DFT results

α-phase Al2O3(0001) surface after hydroxylation, with an areal density of bridging OH of 15.3 nm⁻², reaction O-MoCl4* + H2O → O-MoCl3(OH)* + HCl (co-reactant's ligand exchange; following O-H* + MoCl5 → O-MoCl4* + HCl; the grafted Mo is bonded to one O of the surface), cell cross-section 1.37 nm² parallel to the surface | RPBE//r²SCAN+rVV10 (remark: not checked against measurements) | pre-reaction adsorption energy, negative when bound: -0.29 eV | overall reaction energy, from separated reactants to separated products: 0.28 eV | energy change from separated reactants to products still adsorbed on the surface: 0.06 eV | desorption energy of the gaseous product: 0.23 eV
α-cristobalite SiO2(101) with 4.9 single Si-OH groups per nm², etch step (*O)3Si(OH) + HF(g) → (*O)2SiF(OH) + *OH (HF breaking the Si-O back bond), simulation cell with a 1.63 nm² cross-section parallel to the surface | rev-vdW-DF2//r²SCAN+rVV10 (remark: not checked against measurements) | binding energy of the reactant on the surface before reaction (negative if bound): -0.65 eV | ΔE from the separated reactants to the product: 0.25 eV | ΔE_rxn (separated reactants → product, most favourable site found): -0.34 eV
clean Si(001)-2×1, with one Ge atom in the nearest like top site that isn't bonded to the site, reaction SiH4(g) → SiH3* + H* (dissociative adsorption) at the two atoms of one dimer (bare Si and bare Si), 2.36 nm² cell | r²SCAN+rVV10 (remark: not checked against measurements) | pre-reaction adsorption energy, negative when bound: -0.43 eV | ΔE_rxn from the separated reactants to the product: -2.25 eV
H-terminated Si(110) (one H per surface Si atom), etch step (*Si)(*SiH)2SiH + HF(g) → (*Si)(*SiH)2SiF + H2(g) (HF replacing H), computational cell spanning 1.25 nm² in the surface plane | HSE06-D3(BJ)//r²SCAN+rVV10 with a CCSD(T) cluster correction (remark: not checked against measurements) | initial-state adsorption energy Ead (negative for binding): -0.08 eV | energy of the separated products relative to the separated reactants: -0.91 eV | relative energy of the adsorbed product state (separated reactants = 0): -0.95 eV | desorption energy of the gas-phase product: 0.04 eV
otherwise bare InP(001)(2×4) mixed-dimer surface, reaction AsH3(g) + Cl* → AsH2* + HCl(g) (exchange with a surface group; the molecule's H atom bonds to the surface group's Cl atom, and the rest of the molecule stays on the surface) at a surface In atom, H bonded to a neighbouring P, A = 2.77 nm² per cell | r²SCAN+rVV10 (remark: not checked against measurements) | pre-reaction adsorption energy, negative when bound: -0.51 eV | overall reaction energy, from separated reactants to separated products: 0.75 eV | energy change from separated reactants to products still adsorbed on the surface: 0.39 eV | desorption energy of the gaseous product: 0.36 eV
Cl/Ge(110), reaction H2(g) + Cl* → H* + HCl(g) (exchange with a surface group; the two bonds swap partners) at a surface Ge atom, cell cross-section 1.36 nm² parallel to the surface | r²SCAN+rVV10 (remark: not checked against measurements; includes the strain of a crowded layer) | pre-reaction adsorption energy, negative when bound: -0.07 eV | overall reaction energy, from separated reactants to separated products: 0.17 eV | energy change from separated reactants to products still adsorbed on the surface: -0.02 eV | desorption energy of the gaseous product: 0.19 eV
H-covered AlN(0001), reaction NH3(g) + H* → NH2* + H2(g) (exchange with a surface group; the molecule's H atom bonds to the surface group's H atom, and the rest of the molecule stays on the surface) at a surface Al atom, H on three top atoms in four, 1.00 nm² cell | RPBE//r²SCAN+rVV10 (remark: not checked against measurements) | pre-reaction adsorption energy, negative when bound: -1.97 eV | overall reaction energy, from separated reactants to separated products: -1.11 eV | energy change from separated reactants to products still adsorbed on the surface: -1.22 eV | desorption energy of the gaseous product: 0.11 eV
pristine AlAs(110), reaction SiH4(g) → SiH3* + H* (dissociative adsorption; SiH3 goes to the As atom and H to the Al atom) at two bonded surface atoms (bare Al and bare As), calculated in a cell of 1.36 square nanometers | HSE06-D3(BJ)//r²SCAN+rVV10 (remark: not checked against measurements) | reactant Ead (negative for exothermic adsorption): -0.55 eV | ΔE_rxn (separated reactants → product): -0.92 eV
clean (110) surface of GaAs, reaction Al(CH3)3(g) → Al(CH3)2* + CH3* (dissociative adsorption; Al(CH3)2 goes to the Ga atom and CH3 to the As atom) at two top atoms that surface each other across a trough (bare Ga and bare As), cell cross-section 1.35 nm² parallel to the surface | r²SCAN+rVV10 (remark: not checked against measurements) | pre-reaction adsorption energy, negative when bound: -1.23 eV | ΔE_rxn from the separated reactants to the product: -0.01 eV
otherwise H-covered 4H-SiC(11-20), reaction SiF4(g) → SiF3* + F* (dissociative adsorption; SiF3 goes to the C atom and F to the Si atom) at two bonded surface atoms (bare Si and bare C), cell cross-section 1.07 nm² parallel to the surface | HSE06-D3(BJ)//r²SCAN+rVV10 (remark: not checked against measurements) | pre-reaction adsorption energy, negative when bound: -0.39 eV | ΔE_rxn from the separated reactants to the product: -2.86 eV
defective α-AlF3(01-12) surface with one AlF3 added as an ad-unit, ligand transfer F* + Sn(acac)2 → acac* + SnF(acac), which hands acac to the added Al atom (originally bonded to 5 F), simulation cell with a 1.92 nm² cross-section parallel to the surface | rev-vdW-DF2//r²SCAN+rVV10 (remark: not checked against measurements) | binding energy of the reactant on the surface before reaction (negative if bound): -0.51 eV | reaction energy with products still adsorbed, relative to the separated reactants: -1.93 eV | energy change of reaction at infinite separation of reactants and products, using the lowest-energy form of the surface found: -0.89 eV
fluorinated (10-10) facet of wurtzite-phase ZnO carrying 11.9 F per square nanometre, ligand transfer F* + Si(CH3)3(NMe2) → NMe2* + SiF(CH3)3, which hands NMe2 to a top Zn atom (originally bonded to 4 F and 1 O), simulation cell with a 1.34 nm² cross-section parallel to the surface | HSE06-D3(BJ)//r²SCAN+rVV10 (remark: not checked against measurements; the surface is metastable, as it has a lower form) | binding energy of the reactant on the surface before reaction (negative if bound): -1.54 eV | net reaction energy including product desorption, relative to the separated reactants: -1.00 eV | energy change of reaction at infinite separation of reactants and products, using the lowest-energy form of the surface found: -0.96 eV
β-Si3N4(0001) surface with 6.0 NH2/nm² and 6.0 NH/nm², reaction N-H* + HfCp(NMe2)3 → N-Hf(NMe2)3* + CpH (first ligand exchange), cell cross-section 1.50 nm² parallel to the surface | r²SCAN+rVV10 (remark: not checked against measurements) | pre-reaction adsorption energy, negative when bound: -0.80 eV | overall reaction energy, from separated reactants to separated products: 0.42 eV | reaction energy for the lowest-energy site found, between separated reactants and separated products: 0.24 eV | energy change from separated reactants to products still adsorbed on the surface: 0.01 eV | desorption energy of the gaseous product: 0.41 eV
Cu(111) surface, no adsorbates or surface termination groups, reaction RuCp2 → Ru(C5H5)* + C5H5* (dissociative adsorption), cell cross-section 0.88 nm² parallel to the surface | rev-vdW-DF2//r²SCAN+rVV10 (remark: not checked against measurements) | pre-reaction adsorption energy, negative when bound: -0.57 eV | ΔE_rxn from the separated reactants to the product: 0.43 eV | reaction energy ΔE, separated reactants → product, at the most favorable site found: -0.13 eV
clean Ga-adatom GaN(000-1)-(2×2) surface, reaction N2H4(g) → N2H3* + H* (dissociative adsorption; N2H3 goes to the Ga adatom and H to the N rest atom) at an adatom and the nearest rest atom (bare Ga and bare N), cell cross-section 1.05 nm² parallel to the surface | r²SCAN+rVV10 (remark: not checked against measurements) | pre-reaction adsorption energy, negative when bound: -1.88 eV | ΔE_rxn from the separated reactants to the product: -2.87 eV
Ru(0001) with an ordered (2×2) adlayer of hcp-site O at θ = 1/4, reaction Ru(EtCp)2 → Ru(EtCp)* + EtCp* (dissociative adsorption), cell cross-section 1.01 nm² parallel to the surface | rev-vdW-DF2//r²SCAN+rVV10 (remark: not checked against measurements) | pre-reaction adsorption energy, negative when bound: -1.25 eV | ΔE_rxn from the separated reactants to the product: -1.06 eV | reaction energy ΔE, separated reactants → product, at the most favorable site found: -1.47 eV
bare tetragonal SrTiO3(001), TiO2-ended, etch step CH3F(g) → CH3 (on 1 O) + F (on 1 Ti) (CH3F breaking its C-F bond), 1.21 nm² cell | ωB97M-V//r²SCAN+rVV10 (remark: not checked against measurements) | binding energy of the reactant on the surface before reaction (negative if bound): -0.71 eV | ΔE from the separated reactants to the product: -1.84 eV
hydroxylated monoclinic HfO2(001), with 7.6 bridging OH per nm², reaction O-H* + AlMe3 → O-AlMe2* + CH4 (first ligand exchange), calculated in a cell of 1.06 square nanometers | rev-vdW-DF2//r²SCAN+rVV10 (remark: not checked against measurements) | reactant Ead (negative for exothermic adsorption): -1.53 eV | energy of the separated products relative to the separated reactants: -2.26 eV | net energy change from isolated reactants to isolated products at the most favorable site examined: -3.03 eV | relative energy of the adsorbed product state before desorption (separated reactants = 0): -2.48 eV | desorption energy of the gas-phase product: 0.22 eV
fluorine-terminated (110) face of rutile TiO2 with 5.2 bridging and 5.2 singly coordinated F per nm², etch step *TiF2 + HF(g) → *TiF2-F + H (on 1 O) (HF splitting its H-F bond), Ti–O = 1.86/1.90/1.90/2.02 Å and Ti–F = 1.97/1.97 Å for one Ti of the site before the step, 1.15 nm² supercell | RPBE//r²SCAN+rVV10 (remark: not checked against measurements; sensitive to the slab's thickness; the surface is metastable, as it has a lower form) | binding energy of the reactant on the surface before reaction (negative if bound): 0.05 eV | ΔE from the separated reactants to the product: 1.07 eV
H-terminated Si(001)-(2×1) except at the reaction site, reaction Si2H6(g) → SiH3* + SiH3* (dissociative adsorption; SiH3 goes to the As atom and SiH3 to the Si atom) at the two atoms of one dimer (bare Si and bare As), cell cross-section 2.36 nm² parallel to the surface | HSE06-D3(BJ)//r²SCAN+rVV10 with a ωB97M-V cluster correction (remark: not checked against measurements) | pre-reaction adsorption energy, negative when bound: -0.46 eV